At the PBEsol level, a single Cu adatom on Ru(0001) with In in a quarter of its top layer (remark: the added element's arrangement is assumed) shows a minimum adatom–Ru distance in the ground-state adsorption geometry of 2.51 angstrom, a Δz from the clean surface's topmost atom, at the most stable binding site of 1.30 angstrom, a Bader charge in the most favourable adsorption site of 0.01 e and an unsigned Hirshfeld spin moment of the adatom in its ground-state adsorption site of 0.00 Bohr magnetons.